{"formula": "Ba3MgTaNbO9", "sg": "P3m1", "case": "(01-11) surface", "xc": "r2SCAN", "specific surface energy [J/m^2]": 1.16}
{"formula": "AgBC4N4", "sg": "P-43m", "xc": "r2SCAN", "formation energy from the elements [eV/atom]": 0.30}
{"formula": "BaSrFe4O8", "sg": "P-31m", "xc": "r²SCAN+U", "shear modulus [GPa]": 35, "tensile modulus [GPa]": 93}
{"formula": "Pd5Se2", "sg": "C2/c", "xc": "r2SCAN", "top of the filled d band [eV]": -0.91}
{"formula": "CsPO3", "sg": "P2_1/c", "xc": "G0W0 with the Bethe-Salpeter equation (from r²SCAN)", "calculated optical energy gap from BSE on top of G0W0 [eV]": 7.72, "G0W0-BSE energy of the first direct exciton [eV]": 7.72, "calculated excitonic binding energy entering the optical bandgap [eV]": 1.13}
{"formula": "CaMgS2", "sg": "R-3m", "xc": "r²SCAN+rVV10", "average volume per atom [A^3/atom]": 20.1}
{"formula": "ZnBeTe2", "sg": "I-42d", "xc": "r²SCAN+rVV10", "calculated band gap [eV]": 2.30}
{"formula": "NdNi4Al6", "sg": "P-6m2", "xc": "r2SCAN", "remark": "4f levels left out", "calculated band gap [eV]": 0.00}